Pca2_1 ZrO₂ (111) slab in vacuum (10 cation layers), polar axis c, with 1 × (F⁻ added on the positive face and O replaced by F on the negative face) per 46 Å² cell | one-shot HSE06 on r2SCAN+rVV10 orbitals and geometries (remark: not checked against measurements) | specific surface energy (mean of both faces, relative to the crystal and free HF and H2O at 0 K): 0.74 J m⁻² | relative energy (references: monoclinic P21/c bulk, free HF and free H₂O, 0 K): 167.4 meV per cation | parent-crystal ΔE vs. bulk monoclinic (P21/c): 62.4 meV per cation | surface charge-pair formation energy E_f with respect to the clean film (per pair, HF in, H₂O out, favorable if negative): -3.638 eV | change in ionization potential relative to the bare film (from the bulk VBM, averaged over both surfaces): -0.14 eV